Calculated properties

As replacing Se (site 2 of 2) in ordered MoS0.5SeTe0.5 (R3m) (on 1 of 8 sublattice sites) was studied in r2SCAN+rVV10, where its calculated energy separation between the highest filled and lowest empty states equals 0.000 eV.
Se replacing N in RuCd2C6N6 (P-31m) (on 1 of 18 sublattice sites) was studied in GW (G0W0@r2SCAN), where its calculated energy separation between the highest filled and lowest empty states equals 1.934 eV.